With ωB97M-V//ωB97X-D3(BJ), we obtain for gaseous InMe3(NMe3) (name: trimethyl(trimethylamine)indium) a ΔE for cation relaxation from the neutral equilibrium structure of -1.05 eV. With ωB97M-V//ωB97X-D3(BJ), we obtain for gaseous GaCl2(NC4H8) (name: dichloro(pyrrolidino)gallium) a ΔE for cation relaxation from the neutral equilibrium structure of -0.59 eV.